When V4AuAlGe2 (space group P-6m2) is calculated with MACE-MPA-0 (machine-learned potential), the lowest ω_opt(Γ) (< 0 if imaginary) is 37.08 cm⁻¹.